Simulation summary

[ωB97M-V//r2SCAN+rVV10] clean beta-phase Si3N4(0001) substrate after H2O2 adsorption, adsorbed without dissociation, 0.67/nm² (remark: not checked against measurements; the surface is metastable, as it has a lower form; at best metastable, as a reacted form is lower in r2SCAN+rVV10): adsorption energy (negative if bound) = -1.97 eV
[ωB97M-V/SMD//B3LYP-D4] cleavage of the Si-C bond of SiF3-CH2OH by water in aqueous solution, with SiF3-CH2OH as a cluster model of a low-k film as made or after a plasma, extra explicit H2O: 3, medium: pure water, mechanism: associative (remark: this method missed its lab check): Gibbs energy barrier at 25 °C (largest rise from the reactants or any minimum reached first) = 131.5 kJ/mol, log10 of the Eyring rate per bond in s⁻¹ (25 °C, in pure water) = -10.3
[TASK] N_O centre near the interface of Al2O3-capped GaN(0001), depth 1.8 Å in a-Al2O3 from interface 2 with the N face (000-1) of GaN, site with 3 Al neighbours (remark: one site in one model; the defect moves or rebonds away from this site; the same calculation in HSE06 missed its lab check): transition level above valence band of GaN (0/-1) = 0.46 eV
[hybrid DFT (HSE06)] magnesium oxide (MgO), Cu_Mg, charge 0, spin 1/2, about D4h symmetry, nucleus: Cu with 6 O at 2.03 to 2.16 Å, part of the defect and with the most spin: net spin on the atom (in its Voronoi cell) = 0.765 electrons, net s spin on the atom (in its PAW sphere) = 0.007 electrons, net p spin on the atom (in its PAW sphere) = -0.002 electrons, net d spin on the atom (in its PAW sphere) = 0.770 electrons
[r2SCAN+rVV10] OH-terminated bixbyite In2O3(111) with a bridging OH density of 3.4 nm⁻², N atom (in H3N2; bonded to 2 H and N, and to In of the surface) of the adsorbed product of the step OH* + N2H4 → NHNH2* + H2O, adsorption density 0.56 nm⁻² (remark: the product may have lower forms): bond length N-H = 1.02 Å, bond length N-N = 1.46 Å, bond length N-In (to the surface) = 2.39 Å, height above the adsorbate-free surface's top heavy atom = 0.4 Å
[DFT (r2SCAN)] amorphous In-Ga-Zn oxide (In:Ga:Zn = 3:1:1), Zn atom (neighbours O at 1.92, 1.96, 2.06, 2.23 and 2.23 Å; nearest metal Ga at 2.92 Å), defect-free, quenched sample 7 (remark: not checked against measurements; a learned potential made the glass): initial-state Zn 1s binding-energy shift (relative to its element's mean in the defect-free film) = 0.28 eV
[PBEsol ΔSCF on r2SCAN+rVV10 geometries] α-cristobalite SiO2(101) with 4.9 single silanols per nm², O atom (in F4HO2W; bonded to H and O; donating an H bond to O) of the adsorbed product of the step O-WF5* + H2O2 → O-WF4(OOH)* + HF (earlier: WF6 binds at O-H and loses F as HF), coverage 0.61 per nm² (remark: its lab check passed, but had no case like this; the product may have lower forms; less sure, as electrons probably drifted into a level that the hole pulls down): core-level O 1s binding energy (from the vacuum level of the adsorbate-free surface, calibrated to one measured line) = 539.63 eV, core-level O 1s binding-energy shift (relative to the substrate's own line) = 1.69 eV
[DD-r2SCAN] C [Fd-3m], Se on C's site, net spin 0 μB at charge 0 and 1 μB at charge -1, in a metastable form at charge 0: transition level above valence band (0/-1) = 5.33 eV, transition level below conduction band (0/-1) = 0.26 eV
[r2SCAN+rVV10] initially bare rutile SnO2(110), after adsorbing 4.7 HF per nm², 1.29 nm² cell (remark: sensitive to the slab's thickness): mean Bader charge (added F bonded to 1 Sn) = -0.74 e, mean F-Sn bond length (added F bonded to 1 Sn) = 1.965 Å
[DD-PBE0 on HSE06 geometries] 4H-silicon carbide, (Sc_Si–Cl_C) defect complex, 4H polytype, charge +1, spin 1/2, on the quasi-cubic site of C and the quasi-cubic site of Si, about Cs symmetry, nucleus: Cl with 3 Si at 2.24 to 2.53 Å and 1 Sc at 2.49 Å, part of the defect, 2.53 Å from the atom with the most spin (remark: the isotropic part lacks core polarization): isotropic ³⁵Cl hyperfine coupling a = 85.4 MHz, axial ³⁵Cl hyperfine coupling b (A∥ = a + 2b) = 1.50 MHz
[DFT (r2SCAN)] amorphous Ga-Zn oxide (Ga:Zn = 2:1), O atom (bonded to 2 Ga and 1 Zn; 3.38 Å from the defect) at interstitial H (charge +1; as a hydroxyl; nearest metals Ga at 2.2 Å, Ga at 2.4 Å, Ga at 2.6 Å, Ga at 3.1 Å and Zn at 3.3 Å) (remark: not checked against measurements; a learned potential made the glass; without the cell's charged background, about 0.2 eV higher per unit of positive charge; with the core hole its sign may differ): initial-state O 1s binding-energy shift (relative to its element's mean in the defect-free film) = 0.10 eV, initial-state O 1s binding-energy shift (relative to the same atom without the defect) = -0.02 eV
[ωB97M-V//ωB97X-D3(BJ)] the gas-phase dissociative electron attachment e⁻ + CoFCl(tmeda) → CoF(tmeda)⁻ (as loosely held pieces) + Cl, tmeda: tetramethylethylenediamine (remark: not checked against measurements): thermochemical threshold energy at 0 K = 4.79 eV
[harmonic transition-state theory on optB88-vdW//rev-vdW-DF2] CH3OH* dissociation into CH3* and OH* on O-precovered Ru(0001) (11.8 O/nm²), slab cell with a surface area of 1.02 nm² (remark: the same calculation in rev-vdW-DF2 missed its lab check on clean surfaces' barriers; the barrier may be too high, as the path starts above the reactants' lowest state): log10 of the forward rate constant in s⁻¹ (200 °C) = -9.5, log10 of the forward rate constant in s⁻¹ (300 °C) = -5.5, log10 of the forward rate constant in s⁻¹ (400 °C) = -2.7, log10 of the backward rate constant in s⁻¹ (300 °C, per site at unit coverages) = -1.7, log10 of the reaction probability per collision from the gas (300 °C, if the layer doesn't block it) = -15.5
[RPBE//rev-vdW-DF2] reaction Ru(cyclo[CH2CHCHCHCHCH])* → Ru* + cyclo[CH2CHCHCHCHCH]* on Ru/Si-terminated CsCl-type RuSi(110) precovered with 14.4 Si per nm², slab cell with a surface area of 0.97 nm² (remark: this method puts whole depositions too far uphill): reaction energy (each species adsorbed separately) = 0.35 eV
[r2SCAN+rVV10//rev-vdW-DF2] reaction Ir(CH2CHCH2)3(g) + 21/2 chd(g) → Ir(s) + 21/2 C6H6(g) + 9 CH4(g), chd: 1,3-cyclohexadiene (remark: this method missed its lab check, putting depositions too far uphill): electronic reaction energy = -13.18 eV, reaction free energy with each gas at 1 bar (200 °C) = -18.44 eV, reaction free energy with each gas at 1 bar (300 °C) = -19.42 eV, reaction free energy with each gas at 1 bar (400 °C) = -20.40 eV
[binary-encounter-Bethe (BEB) theory on Hartree-Fock orbitals with an ωB97M-V threshold] gaseous GeCl3(OCH2CF3), name: trichloro(2,2,2-trifluoroethoxy)germane (remark: not checked against measurements): total electron-impact ionization cross section at 12 eV = 0.0385 Å²
[transition-state theory on ωB97M-V//r2SCAN+rVV10] −3.0% in-plane-strained GaAs(110) with no spectator adsorbates, reaction CH3* + H* → CH4(g) (recombinative desorption) at two bonded surface atoms (Ga-CH3 and As-H), in-plane supercell area 1.27 nm² (remark: r2SCAN+rVV10 missed its lab check on barriers; a higher saddle may lie on the way): log10 of the rate constant of crossing the barrier in s⁻¹ (400 °C) = 0.1, log10 of the rate constant of crossing the barrier in s⁻¹ (550 °C) = 2.5, log10 of the rate constant of crossing the barrier in s⁻¹ (700 °C) = 4.1
[r2SCAN+rVV10] hydroxylated monoclinic HfO2(-111), with 2.3 terminal OH and 2.3 bridging OH per nm², reaction O-H* + InCp → O-In* + CpH (first ligand exchange), 1.31 nm² cell (remark: other bonds change too): highest occupied level of the slab (after the step, with any gaseous product gone, relative to vacuum) = -6.12 eV, lowest unoccupied level of the slab (after the step, with any gaseous product gone, relative to vacuum) = -2.22 eV, change in the cell's outward dipole (after the step, with any gaseous product gone, from the surface before the step) = 0.12 e Å
[r2SCAN+rVV10] hydroxylated α-Al2O3(0001) (15.3 bridging OH/nm²), band of the Mo-F stretch of F bonded to Mo (mixed with the Al-O stretch of OH bonded to two Al; the lower in wavenumber of 2 such; one mode per cell) at the reacting site before the step O-H* + O-MoF5* → (O)2MoF4* + HF (earlier: MoF6 binds at O-H and loses F as HF), 1.4 nm² per periodic cell (remark: less sure, as it couples to atoms that were held): share of the named motion in the band = 51 %
[DFT (r2SCAN)] tantalum hemicarbide (Ta2C) [P-3m1, #164], Nb diffusion via vacancies, Ta-site substitutional–vacancy pair, vacancy also on the Ta site: magnetic moment of Nb (at the transition state) = 0 μB, relaxation volume (at the transition state) = -2.5 Å³, shortest Nb-C distance (at the transition state) = 2.13 Å
[r2SCAN + T-matrix and Boltzmann transport] wurtzite ZnO [P63mc], Ba on Zn's site, neutral, 1e20 defects/cm³ (remark: this method missed its lab check; the longest shear waves are probably too slow): mean phonon-defect scattering rate (0.5 THz) = 0.15 ns⁻¹, mean phonon-defect scattering rate (1 THz) = 5.7 ns⁻¹
[BEEF-vdW on rescaled rev-vdW-DF2 geometries] penetration of atomic boron into the silicon-terminated (011) surface of PtSi, b < a < c setting, 1.3 B/nm², from the most stable surface site to the most stable site within 2.37 Å of the surface (remark: not checked against measurements; metastable, as a structure with a displaced host atom lies lower; a lower route may have been missed; a lower minimum on the outer side makes the barrier from there higher; the saddle leads to a state with a displaced host atom): overall barrier (without zero-point energy) = 1.17 eV
[r2SCAN on HSE06 geometries] β-gallium oxide [C2/m, #12], Ag_Ga, charge 0, spin 1, on the Ga site with 6 O at a mean 2.00 Å, about Cs symmetry, nucleus: O with 2 Ga at 1.81 to 1.82 Å and 1 Ag at 2.08 Å, 2.08 Å from the atom with the most spin (remark: in a test radical the isotropic part was over 25% off the all-electron value): isotropic ¹⁷O hyperfine coupling a = -48.2 MHz, axial ¹⁷O hyperfine coupling b (A∥ = a + 2b) = -11.8 MHz
[r2SCAN+rVV10] Be and Sn co-doped wurtzite AlN (16.7% and 16.7% of cation sites, respectively), σ = 0, Al32Be8Sn8N48 SQS (one configuration), lowest path found for P reversal of 48 f.u., no constraint on the path: volume per cation site (at the transition state) = 21.61 Å³, c/a ratio (at the transition state) = 1.610, theoretical band gap (at the transition state) = 2.11 eV
[r2SCAN ΔSCF on HSE06 geometries] HfSiO4 on Si(001), O atom (bonded to 1 Si at 1.62 Å and 1 Hf at 1.94 Å with an angle of 178°; 2.1 Å from the defect's centre; 0.5 Å into the amorphous HfSiO4 from the interface) at an O vacancy (charge 0; 0.4 Å into the amorphous HfSiO4 from the interface) in a stack (remark: atoms' shifts narrowly missed their lab check; one small model of the interface): core-level O 1s binding-energy shift (relative to the same atom without the defect) = -0.47 eV
[r2SCAN-D4//ωB97X-D3(BJ)] protolytic cleavage of a ligand from WCl5 by CH3C(O)OH yielding W(CH3C(O)O)Cl4 and HCl in the gas phase (remark: the same calculation in ωB97M-V missed its lab check on activation energies; part of the path wasn't followed, so the barrier may be higher; strong spin-orbit coupling is left out): activation enthalpy at 298 K (from separated reactants, doublet path) = -7.8 kJ/mol
[RPBE] diffusion of C along the Σ9 (221)[1-10] symmetric tilt grain boundary of fcc Ag (remark: the same calculation in r2SCAN missed its lab check): activation energy including any defect formation (along [1-10]) = 0.18 eV, activation energy including any defect formation (along [11-4]) = 0.59 eV, activation energy in the easiest direction minus the bulk's = -0.53 eV, activation energy in the easiest direction minus the bulk's, plus the segregation energy = -0.65 eV
[rev-vdW-DF2] a single Ti adatom on monolayer MoTe2 (remark: the same calculation in r2SCAN+rVV10 missed its lab check on metal adatoms; a closer site of lower spin may have been missed): adsorption energy from the free atom (negative if bound) = -2.021 eV
[r2SCAN+rVV10] F/H-terminated GaN(10-10) (F on every top Ga, H on every top N) in which 1.0 N nm⁻² have each been exchanged for 3 F, 0.99 nm² slab cell (remark: a rebuilt layer, which a real surface needn't reach): mean Bader charge before the modification (lifted surface Ga bonded to 2 F of the added atoms) = 1.80 e, mean Bader charge after the modification (lifted surface Ga bonded to 2 F of the added atoms) = 2.14 e
[harmonic transition-state theory on rev-vdW-DF2] dissociation of adsorbed NH into adsorbed H and N on Al-terminated NiAl(100) (remark: this method missed its lab check on barriers): log10 of the forward rate constant in s⁻¹ (200 °C) = -1.8, log10 of the forward rate constant in s⁻¹ (300 °C) = 0.9, log10 of the forward rate constant in s⁻¹ (400 °C) = 2.8, log10 of the backward rate constant in s⁻¹ (300 °C, per site at unit coverages) = -2.9
[r2SCAN+rVV10] rock salt ZnO with Al on 12.5% of the cation sites and compensating vacancies on 6.25% of the cation sites, stress-free, one quasi-random Zn39Al6O48 cell: mean Bader charge of Zn = 1.34 e, mean Bader charge of Al = 2.58 e, mean Bader charge of O = -1.41 e
[r2SCAN on HSE06 geometries] zircon-type hafnium silicate, Sn_Hf, charge +1, spin 1/2, about C1 symmetry, nucleus: O with 1 Si at 1.60 Å and 2 Hf at 2.11 to 2.26 Å, 2.63 Å from the atom with the most spin: quadrupole coupling eQVzz/h of ¹⁷O = -2.19 MHz, net spin on the atom (in its Voronoi cell) = 0.037 electrons